r²SCAN predicts that Mg2ZnO3 (Immm) has a total (electronic + ionic) dielectric constant of 13.3.

r²SCAN predicts that RbAuSe2O8 (P-1) has a total (electronic + ionic) dielectric constant of 6.5.

GGA-PBEsol predicts that cotunnite-type CaF2 has a total (electronic + ionic) dielectric constant of 12.0. In the lab, CaF2 (fluorite, Fm-3m) shows a static permittivity of 6.8.

GGA-PBEsol gives MgSnP2O8 (C2/m) (ε_biax = -1% in the (100) plane) a total (electronic + ionic) dielectric constant of 8.1.

GGA-PBEsol gives LuYO3 (lutetium yttrium oxide) (P21/m) a total (electronic + ionic) dielectric constant of 12.5.

AM05 predicts that CaMg3H4N4 (P2) has a total (electronic + ionic) dielectric constant of 8.7.

GGA-PBEsol gives Li2CdSiSe2STe (Cm) (ε_biax = +1.6% in the (001) plane) a total (electronic + ionic) dielectric constant of 9.4.

r2SCAN+D3(BJ)-ATM gives FrCs3At4 (Im-3m) a total (electronic + ionic) dielectric constant of 7.0.

GGA-PBEsol predicts that NaLiGa2Te4 (I-4) has a total (electronic + ionic) dielectric constant of 10.0.

r²SCAN predicts that LiSc2NbO6 (lithium scandium niobium oxide) (R3) has a total (electronic + ionic) dielectric constant of 19.6.

GGA-PBEsol predicts that Y5InN6 (yttrium indium nitride) (P2/m) (remark: doubtful) has a total (electronic + ionic) dielectric constant of 61.2.

GGA-PBEsol predicts that Ga6ScAlO12 (gallium scandium aluminum oxide) (R-3) has a total (electronic + ionic) dielectric constant of 20.6.

r2SCAN+D4 gives LiTlS (P3m1) a total (electronic + ionic) dielectric constant of 13.6.

GGA-PBEsol gives Cs2TiBr6 (cesium titanium bromide) (Fm-3m) a total (electronic + ionic) dielectric constant of 8.0.

GGA-PBEsol gives Zn3HgW2O8 (P1) (+2.4% uniaxial strain along [001]) a total (electronic + ionic) dielectric constant of 20.2.

GGA-PBEsol gives Rb3AuBr2 (rubidium gold bromide) (Immm) a total (electronic + ionic) dielectric constant of 5.6.